First-principles data

B4 zinc oxide, N incorporated on the O sublattice neighboring Cu incorporated on the Zn sublattice, charge -1, spin 1/2, about C3v symmetry, nucleus: Cu with 1 N at 1.87 Å and 3 O at 2.04 Å, part of the defect and with the most spin
functional: PBEsol on HSE06 geometries
remark: transition-metal guests' couplings missed their lab check; the orbital term is left out, and may be large
⁶³Cu anisotropic hyperfine constant b (A∥ = a + 2b): 201 MHz

zincblende gallium phosphide (F-43m, #216), Cu incorporated on the Ga sublattice, charge 0, spin 1, about C3v symmetry, nucleus: Cu with 4 P at 2.27 to 2.32 Å, part of the defect and with the most spin
functional: DD-PBE0 on HSE06 geometries
remark: transition-metal guests' couplings missed their lab check; sensitive to the k-mesh; rough, as it's sensitive to the k-mesh; the orbital term is left out, and may be large
⁶³Cu anisotropic hyperfine constant b (A∥ = a + 2b): -28.3 MHz

alpha-quartz SiO2 (P3221), Zr on Si's site next to interstitial Cu, charge +2, spin 1/2, about C1 symmetry, nucleus: Cu with 4 O at 1.88 to 2.28 Å, part of the defect and with the most spin
functional: PBEsol on HSE06 geometries
remark: transition-metal guests' couplings missed their lab check; the orbital term is left out, and may be large
⁶³Cu anisotropic hyperfine constant b (A∥ = a + 2b): 200 MHz